DFT results

We ran r²SCAN with HSE06's shift on amorphous Sb58Te27Se15 (remark: a learned potential made the glass) and found that its refractive index at 1550 nm is 5.264.
When a-Se₀.₈₉As₀.₀₆Ge₀.₀₅ is calculated with r²SCAN with HSE06's shift (remark: a learned potential made the glass), the refractive index at 1550 nm is 2.580.
We ran r²SCAN with HSE06's shift on a-Te₀.₅₆As₀.₂Ga₀.₁₅Ge₀.₀₉ (remark: a learned potential made the glass) and found that its refractive index at 1550 nm is 3.945.
When amorphous Ge35As30Se35 is calculated with r²SCAN with HSE06's shift (remark: a learned potential made the glass), the refractive index at 1550 nm is 3.530.
When a-As₀.₄₉Se₀.₂₈S₀.₂₃ is calculated with r²SCAN with HSE06's shift (remark: a learned potential made the glass), the refractive index at 1550 nm is 2.783.
When a-Te₀.₄Se₀.₃₄Ge₀.₂₆ is calculated with r²SCAN with HSE06's shift (remark: a learned potential made the glass), the refractive index at 1550 nm is 3.153.
When a-Se₀.₄₂Te₀.₂₈Ge₀.₂₁As₀.₀₉ is calculated with r²SCAN with HSE06's shift (remark: a learned potential made the glass), the refractive index at 1550 nm is 3.035.
We ran r²SCAN with HSE06's shift on a-Te₀.₅₇Se₀.₃₃Sb₀.₁ (remark: a learned potential made the glass) and found that its refractive index at 1550 nm is 4.444.
When a-Se₀.₆₆Ge₀.₂₇S₀.₀₇ is calculated with r²SCAN with HSE06's shift (remark: a learned potential made the glass), the refractive index at 1550 nm is 2.409.
When a-Ge₀.₅Te₀.₃₄S₀.₁₆ is calculated with r²SCAN with HSE06's shift (remark: a learned potential made the glass), the refractive index at 1550 nm is 4.196.
We ran r²SCAN with HSE06's shift on a-Se₀.₅₁Si₀.₂₄Ge₀.₁₅S₀.₁ (remark: a learned potential made the glass) and found that its refractive index at 1550 nm is 2.345.
When a-Sb₀.₄₈Te₀.₂₇Se₀.₁₅Ge₀.₁ is calculated with r²SCAN with HSE06's shift (remark: a learned potential made the glass), the refractive index at 1550 nm is 5.014.